Simulation summary

Formula  Space group  measured  Theory  Remark  E_form [eV/atom]
Ca2In  P-62m  -  DFT-r2SCAN  -  -0.45
AgAuLa4Ni8Sb6  I-42m  -  WC  doubtful: it includes the strain energy of another functional's geometry  -0.57
Fe2PdPtTe8  C2/m  -  DFT (LDA)  doubtful: it includes the strain energy of another functional's geometry  -0.28
Ag2Cs2NiPdSe4  Pmm2  -  r2SCAN+rVV10  -  -0.42
Co3FeSc2  P63/mmc  -  DFT-PBEsol  -  -0.35
Li2S4SnZn  P-42c  -  mBEEF  doubtful: it includes the strain energy of another functional's geometry  -1.03
AgLi2PSe4  I-42m  -  WC  -  -0.51
Mg3Ni  Pm-3m  -  DFT (LDA)  -  0.02
Ge2Y  I4/mmm  -  MS2  -  -0.47
CaSc2In4  I4/mmm  -  PET-OMat-S (machine-learned potential)  -  -0.43
AsTe2  R-3m  -  HSE06+D3(BJ)  -  0.09
ZnMoO4 (zinc molybdate)  Cmcm  ZnMoO4 (P-1): formation enthalpy -1139.7 kJ/mol  DFT-r2SCAN  -  -2.00
Au2MgZn  P4/mmm  -  SevenNet-l3i5 (machine-learned potential)  -  -0.42
FeB-type zirconium monogermanide  -  -  LAK  doubtful: it includes the strain energy of another functional's geometry  -0.78
Co4NiRu  P-6m2  -  r2SCAN+rVV10  -  0.09
Fe7Ge6Zr4  Im-3m  -  MACE-MPA-0 (machine-learned potential)  -  -0.48